{"formula": "MgHfGa6", "sg": "P4/mmm, #123", "xc": "r2SCAN+D3(BJ)", "volume [Å³/atom]": 16.7}
{"formula": "Ga4Te3Se3", "sg": "P1, #1", "xc": "PBEsol", "volume [Å³/atom]": 27.7}
{"formula": "HfAu2CuZn2", "sg": "C2/m, #12", "xc": "r2SCAN+SOC", "volume [Å³/atom]": 16.1}
{"formula": "Hg4STe3", "sg": "C2/m, #12", "xc": "HSE03", "volume [Å³/atom]": 26.6}
{"formula": "zinc hexafluorotitanate", "sg": "P-1, #2", "xc": "PBEsol", "volume [Å³/atom]": 13.8}
{"formula": "In3Al2NP4", "sg": "R3m, #160", "xc": "PET-OMAD-S (machine-learned potential)", "volume [Å³/atom]": 21.2}
{"formula": "MgCd3HgTe5", "sg": "R3m, #160", "xc": "PBEsol", "volume [Å³/atom]": 34.1}
{"formula": "Sc3Zr", "sg": "P4/mmm, #123", "xc": "PET-OMAD-S (machine-learned potential)", "volume [Å³/atom]": 23.1}